First-principles data

With PBE0-D3(BJ) on r2SCAN+rVV10 geometries, we obtain for the reaction W-O + HCl → W-Cl + H-O of one molecule with one W-O bond in amorphous WO3 (at one 1.69 Å bond picked as typical, with the attacked W bonded to 5 O, and the leaving O to 1 W) (remark: a learned potential made the glass; its cells are open ones, with large voids) a theoretical gap of the cell at Γ (before the molecule comes) of 4.51 eV and a theoretical gap of the cell at Γ (with the molecule beside it, before it reacts) of 3.82 eV.
With PBE0-D3(BJ) on r2SCAN+rVV10 geometries, we obtain for the reaction Si-O + CH3OH → Si-OCH3 + H-O of one molecule with one Si-O bond in SiO2 (amorphous, Si:OH = 6:1, model formula Si36O75H6) (at one 1.64 Å bond picked as typical, with the attacked Si bonded to 4 O, and the leaving O to 2 Si at an angle of 132° to the bond) (remark: the glass is a bond-switching model; leaves out any barrier to the bond's final parting) a theoretical gap of the cell at Γ (at the transition state) of 7.45 eV.
Calculations on the reaction B-C + CH3OH → B-OCH3 + H-C of one molecule with one B-C bond in amorphous SiBCN with 8% H (modelled as Si28B24N54C8H10) (at one 1.55 Å bond picked as typical, with the attacked B bonded to 2 N and 1 C, and the leaving C to 2 B and 2 Si at angles of 99°, 111° and 118° to the bond) with PBE0-D3(BJ) on r2SCAN+rVV10 geometries (remark: the glass is a bond-switching model; this glass's gap and easiest reactions may be those of defects) yield a theoretical gap of the cell at Γ (before the molecule comes) of 4.09 eV, a theoretical gap of the cell at Γ (with the molecule beside it, before it reacts) of 4.11 eV, a theoretical gap of the cell at Γ (at the transition state) of 4.15 eV and a theoretical gap of the cell at Γ (in the product) of 4.25 eV.
Calculations on the reaction Si-O + CH3OH → Si-OCH3 + H-O of one molecule with one Si-O bond in vitreous La2Si2O7 (at one 1.64 Å bond picked as typical, with the attacked Si bonded to 4 O, and the leaving O to 1 Si and 2 La at angles of 95° and 118° to the bond) with PBE0-D3(BJ) on r2SCAN+rVV10 geometries (remark: a learned potential made the glass; the molecule splits at another bond first) yield a theoretical gap of the cell at Γ (in the product) of 6.88 eV.